BLYP predicts that Heusler Rh₂MnGe (space group Fm3̄m) has a local spin moment on Rh of 0.00 μ_B and a local spin moment on Mn of 3.61 μ_B.

AM05 predicts that pyrite-type RhSe₂ has a local spin moment on Rh of 0.00 μ_B.

vdW-DF2 predicts that orthorhombic Rh₂Si (space group Pnma) has a local spin moment on Rh of 0.00 μ_B.

rev-vdW-DF2 predicts that Heusler Rh2MnSn (space group Fm-3m) has a local spin moment on Rh of 0.00 μ_B and a local spin moment on Mn of 3.69 μ_B.